[harmonic transition-state theory on RPBE//rev-vdW-DF2] formation of HI* and OH* from H2O* and I* on Ni-terminated δ-Ni2Si(100), axes chosen so that b < a < c: log10 of the forward rate constant in s⁻¹ (200 °C, per site at unit coverages) = -1.5, log10 of the forward rate constant in s⁻¹ (300 °C, per site at unit coverages) = 0.7, log10 of the forward rate constant in s⁻¹ (400 °C, per site at unit coverages) = 2.3, log10 of the backward rate constant in s⁻¹ (300 °C, per site at unit coverages) = 11.2